Calculated properties

According to DFT-PBEsol, FePd4Co4 (C2/m) has a density of electronic states g(E) within roughly 0.4 eV on either side of the Fermi level of 0.967 states/eV per atom, an electron spin polarization in an energy window around EF of -68.77 % and a maximum site-projected spin moment of 3.059 Bohr magnetons.
According to r2SCAN+SOC, antimony substituting for germanium (next to 4 Ir and 2 Pt) in Ir3PtGe4 (Pm) (1 in every 16 substituted) has a density of electronic states g(E) within roughly 0.4 eV on either side of the Fermi level of 0.302 states/eV per atom.
According to mBEEF, the neutral magnesium vacancy (next to 7 Cu, 1 Ir and 6 Mg) in Mg3IrCu2 (P-3m1) (48-atom supercell) has a density of electronic states g(E) within roughly 0.4 eV on either side of the Fermi level of 0.315 states/eV per atom.
According to HISS, TiTa2VC3 (R3m) has a density of electronic states g(E) within roughly 0.4 eV on either side of the Fermi level of 0.400 states/eV per atom.
At the WC level, TiSi2 (P21/m) shows a density of electronic states g(E) within roughly 0.4 eV on either side of the Fermi level of 0.291 states/eV per atom.
According to OFR2, A15 V3Ge has a density of electronic states g(E) within roughly 0.4 eV on either side of the Fermi level of 1.239 states/eV per atom.
At the DFT-PBEsol level, tin substituting for palladium (8-fold site) in CoPd3Se6 (R-3) (1 in every 12 substituted) shows a density of electronic states g(E) within roughly 0.4 eV on either side of the Fermi level of 0.558 states/eV per atom.
According to MN15-L, rhenium substituting for platinum (4-fold site) in Pt2Si (P31m) (1 in every 18 substituted) has a density of electronic states g(E) within roughly 0.4 eV on either side of the Fermi level of 0.282 states/eV per atom.